Computed values

Si3Ge (P-4m2) with Sb on 6.25% of the Ge sites (7.5×10²⁰ cm⁻³), ordered alloy, periodic array of neutral dopants, at the undoped r2SCAN lattice, no spin-orbit coupling by TASK on r2SCAN geometries (remark: not checked against measurements) => energy of the conduction valley at 0.33 of the way from Γ to Z relative to the band edge (undoped host) 0.254 eV, change on doping in the energy of the conduction valley at 0.33 of the way from Γ to Z relative to the band edge 0.073 eV
heavily In-doped Si₃Ge (P-4m2) with 2.08% substitution on the Ge sublattice (2.5×10²⁰ cm⁻³), ordered alloy, periodic array of neutral dopants, at the undoped r2SCAN lattice, no spin-orbit coupling by TASK on r2SCAN geometries (remark: not checked against measurements) => energy of the conduction valley at 0.33 of the way from Γ to Z relative to the band edge (undoped host) 0.254 eV, change on doping in the energy of the conduction valley at 0.33 of the way from Γ to Z relative to the band edge -0.009 eV
heavily Te-doped Si₃Ge (P-4m2) with 6.25% substitution on the Ge sublattice (7.5×10²⁰ cm⁻³), ordered alloy, periodic array of neutral dopants, at the undoped r2SCAN lattice, no spin-orbit coupling by LAK on r2SCAN geometries (remark: not checked against measurements) => energy of the conduction valley at 0.33 of the way from Γ to Z relative to the band edge (undoped host) 0.156 eV, change on doping in the energy of the conduction valley at 0.33 of the way from Γ to Z relative to the band edge 0.136 eV
heavily Ga-doped Si₃Ge (P-4m2) with 6.25% substitution on the Ge sublattice (7.5×10²⁰ cm⁻³), ordered alloy, periodic array of neutral dopants, at the undoped r2SCAN lattice, no spin-orbit coupling by HSE06 on r2SCAN geometries (remark: not checked against measurements) => energy of the conduction valley at 0.33 of the way from Γ to Z relative to the band edge (undoped host) 0.179 eV, change on doping in the energy of the conduction valley at 0.33 of the way from Γ to Z relative to the band edge -0.014 eV
heavily As-doped Si₃Ge (P-4m2) with 2.08% substitution on the Ge sublattice (2.5×10²⁰ cm⁻³), ordered alloy, periodic array of neutral dopants, at the undoped r2SCAN lattice, no spin-orbit coupling by LAK on r2SCAN geometries (remark: not checked against measurements) => energy of the conduction valley at 0.33 of the way from Γ to Z relative to the band edge (undoped host) 0.156 eV, change on doping in the energy of the conduction valley at 0.33 of the way from Γ to Z relative to the band edge 0.021 eV
heavily B-doped Si₃Ge (P-4m2) with 6.25% substitution on the Ge sublattice (7.5×10²⁰ cm⁻³), ordered alloy, periodic array of neutral dopants, at the undoped r2SCAN lattice, no spin-orbit coupling by TASK on r2SCAN geometries (remark: not checked against measurements) => energy of the conduction valley at 0.33 of the way from Γ to Z relative to the band edge (undoped host) 0.254 eV, change on doping in the energy of the conduction valley at 0.33 of the way from Γ to Z relative to the band edge -0.029 eV
heavily Al-doped Si₃Ge (P-4m2) with 6.25% substitution on the Ge sublattice (7.5×10²⁰ cm⁻³), ordered alloy, periodic array of neutral dopants, at the undoped r2SCAN lattice, no spin-orbit coupling by LAK on r2SCAN geometries (remark: not checked against measurements) => energy of the conduction valley at 0.33 of the way from Γ to Z relative to the band edge (undoped host) 0.156 eV, change on doping in the energy of the conduction valley at 0.33 of the way from Γ to Z relative to the band edge -0.022 eV
Si3Ge (P-4m2) with Sn on 12.5% of the Ge sites (1.5×10²¹ cm⁻³), ordered alloy, periodic array of neutral dopants, at the undoped r2SCAN lattice, no spin-orbit coupling by LAK on r2SCAN geometries (remark: not checked against measurements) => energy of the conduction valley at 0.33 of the way from Γ to Z relative to the band edge (undoped host) 0.156 eV, change on doping in the energy of the conduction valley at 0.33 of the way from Γ to Z relative to the band edge 0.016 eV
heavily N-doped Si₃Ge (P-4m2) with 6.25% substitution on the Ge sublattice (7.5×10²⁰ cm⁻³), ordered alloy, periodic array of neutral dopants, at the undoped r2SCAN lattice, site symmetry m, no spin-orbit coupling by TASK on r2SCAN geometries (remark: not checked against measurements; another form is close in energy, and other methods may prefer it) => energy of the conduction valley at 0.33 of the way from Γ to Z relative to the band edge (undoped host) 0.254 eV, change on doping in the energy of the conduction valley at 0.33 of the way from Γ to Z relative to the band edge -0.063 eV
heavily Te-doped Si₃Ge (P-4m2) with 2.08% substitution on the Si sublattice (7.5×10²⁰ cm⁻³), ordered alloy, periodic array of neutral dopants, site beside 2 Si and 2 Ge, at the undoped r2SCAN lattice, site symmetry mm2, no spin-orbit coupling by TASK on r2SCAN geometries (remark: not checked against measurements; another form is close in energy, and other methods may prefer it) => energy of the conduction valley at 0.33 of the way from Γ to Z relative to the band edge (undoped host) 0.254 eV, change on doping in the energy of the conduction valley at 0.33 of the way from Γ to Z relative to the band edge -0.110 eV
heavily bismuth-doped Si₃Ge (P-4m2) with 4.17% silicon-site substitution (1.5×10²¹ cm⁻³), ordered alloy, periodic array of neutral dopants, site beside 2 Si and 2 Ge, at the undoped r2SCAN lattice, site symmetry mm2, no spin-orbit coupling by LAK on r2SCAN geometries (remark: not checked against measurements; another form is close in energy, and other methods may prefer it) => energy of the conduction valley at 0.33 of the way from Γ to Z relative to the band edge (undoped host) 0.156 eV, change on doping in the energy of the conduction valley at 0.33 of the way from Γ to Z relative to the band edge -0.095 eV
Si₃Ge (P-4m2) with 4.17% of the Si atoms replaced by P (1.5×10²¹ cm⁻³), ordered alloy, periodic array of neutral dopants, site beside 4 Si, at the undoped r2SCAN lattice, site symmetry -42m, no spin-orbit coupling by TASK on r2SCAN geometries (remark: not checked against measurements; another form is close in energy, and other methods may prefer it) => energy of the conduction valley at 0.33 of the way from Γ to Z relative to the band edge (undoped host) 0.254 eV, change on doping in the energy of the conduction valley at 0.33 of the way from Γ to Z relative to the band edge -0.050 eV